Calculated properties

F-covered monoclinic HfO2(-111), 18.3 F atoms/nm², reaction HfCl4* → Hf vacancy + HfCl4(g) at a top Hf atom (originally bonded to already come out onto the surface, 6.3 Å from its site, and has 6 F), in a rebuilt form of the surface, 1.31 nm² cell / RPBE//r2SCAN+rVV10 (remark: not checked against measurements; a state may be metastable; includes a rearrangement of the surface; the surface has many rebuilt forms, and lower ones may exist; the surface is metastable, as it has a lower form) / E_des(etch product): -0.44 eV
am-Al2O3 with 7.2 F per nm² of surface, reaction Al(NMe2)3* → Al vacancy + Al(NMe2)3(g) at a top Al atom (originally bonded to 2 O and 2 F), 1.11 nm² cell / r2SCAN+rVV10 (remark: not checked against measurements; a state may be metastable; one patch of a glass that a learned potential made; the surface is metastable, as it has a lower form) / E_des(etch product): 3.13 eV
LaF3(0001) facet, reaction La(NH3)2* + 3 F* → La vacancy + LaF3(NH3)2(g) at a top La atom (originally bonded to 9 F), 1.33 nm² cell / r2SCAN+rVV10 (remark: not checked against measurements; a state may be metastable) / E_des(etch product): 5.62 eV
fluorinated rutile SnO2(110) (9.3 F/nm²), reaction SnCl4* → Sn vacancy + SnCl4(g) at a top Sn atom (originally bonded to 5 O and 1 F), 1.29 nm² cell / rev-vdW-DF2//r2SCAN+rVV10 (remark: not checked against measurements; a state may be metastable; sensitive to the slab's thickness; the last uptake includes an O atom's return to its site) / E_des(etch product): 1.11 eV